Calculations on the vapor-phase ligand metathesis of Ta(CH$_3$)$_3$Cl$_2$ with SiCl(CH$_3$)$_3$ giving Ta(CH$_3$)$_2$Cl$_3$ and Si(CH$_3$)$_4$ with ωB97X-D3(BJ) yield a r(Ta–C) of the reacting bond in the first reactant of 2.14 angstrom, a Ta–C Mayer bond order in the first reactant (reacting bond) of 1.10, a q$_{Hirshfeld}$(Ta) in the first reactant of 0.68 e, a Si–Cl interatomic distance for the bond undergoing reaction in the second reactant of 2.08 angstrom, a Mayer bond order of the reacting Si-Cl bond in the second reactant of 1.09 and a q(Si) (Hirshfeld, second reactant) of 0.39 e.